clean InSb(110), neutral Bi atom on Sb's site, 1.80 nm² cell / ωB97M-V//r2SCAN+rVV10 (remark: r2SCAN+rVV10 missed its lab check) / energy change on moving the atom from the sixth layer to the top layer: -0.30 eV / segregation energy from the 6th to the 2nd atomic layer, negative if favorable: -0.01 eV / energy change on moving the atom from the sixth layer to the third layer: -0.03 eV / energy change on moving the atom from the sixth to the fourth layer: 0.00 eV
clean InP(110), neutral Se atom on P's site, 1.47 nm² cell / rev-vdW-DF2//r2SCAN+rVV10 (remark: r2SCAN+rVV10 missed its lab check) / energy change on moving the atom from the sixth layer to the top layer: -0.86 eV / segregation energy from the 6th to the 2nd atomic layer, negative if favorable: -0.34 eV / energy change on moving the atom from the sixth layer to the third layer: -0.19 eV / energy change on moving the atom from the sixth to the fourth layer: -0.09 eV
clean (110)-oriented AlSb surface, neutral Bi atom on Sb's site, surface cell area 1.61 nm² / HSE06-D3(BJ)//r2SCAN+rVV10 (remark: r2SCAN+rVV10 missed its lab check) / energy change on moving the atom from the sixth layer to the top layer: -0.29 eV / segregation energy from the 6th to the 2nd atomic layer, negative if favorable: -0.01 eV / energy change on moving the atom from the sixth layer to the third layer: -0.02 eV / energy change on moving the atom from the sixth to the fourth layer: 0.00 eV
clean (110)-oriented GaSb surface, neutral O atom on Sb's site, surface cell area 1.58 nm² / rev-vdW-DF2//r2SCAN+rVV10 (remark: r2SCAN+rVV10 missed its lab check; includes a rearrangement of the surface; the dopant has lost some of that site's bonds) / energy change on moving the atom from the sixth layer to the top layer: -1.10 eV / segregation energy from the 6th to the 2nd atomic layer, negative if favorable: -0.57 eV / energy change on moving the atom from the sixth layer to the third layer: 0.04 eV / energy change on moving the atom from the sixth to the fourth layer: -0.10 eV
clean AlAs(110), neutral Se atom on As's site, 1.36 nm² cell / HSE06-D3(BJ)//r2SCAN+rVV10 (remark: r2SCAN+rVV10 missed its lab check; its electronic state is in doubt; may include the trapping of the dopant's carrier) / energy change on moving the atom from the sixth layer to the top layer: -0.86 eV / segregation energy from the 6th to the 2nd atomic layer, negative if favorable: -0.05 eV / energy change on moving the atom from the sixth layer to the third layer: -0.33 eV / energy change on moving the atom from the sixth to the fourth layer: -0.24 eV
clean (10-10)-oriented InN surface, neutral As atom on N's site, surface cell area 1.61 nm² / r2SCAN+rVV10 (remark: this method missed its lab check) / energy change on moving the atom from the sixth layer to the top layer: -2.16 eV / segregation energy from the 6th to the 2nd atomic layer, negative if favorable: -0.52 eV / energy change on moving the atom from the sixth layer to the third layer: -0.31 eV / energy change on moving the atom from the sixth to the fourth layer: -0.05 eV
clean InN(10-10), neutral Ca atom on In's site, 1.61 nm² cell / rev-vdW-DF2//r2SCAN+rVV10 (remark: r2SCAN+rVV10 missed its lab check; may include the trapping of the dopant's carrier) / energy change on moving the atom from the sixth layer to the top layer: -1.24 eV / segregation energy from the 6th to the 2nd atomic layer, negative if favorable: -0.03 eV / energy change on moving the atom from the sixth layer to the third layer: -0.17 eV / energy change on moving the atom from the sixth to the fourth layer: -0.01 eV